Computed values

## Rb4RhO4 (space group C2/m, #12)
DFT-LDA results
calculated energy band gap: 0.3 eV

## ZnTe (space group P6_422, #181)
HSE06 hybrid DFT results
calculated min. direct gap: 1.342 eV
expt.: ZnTe (F-43m): band gap = 2.26 eV (298 K)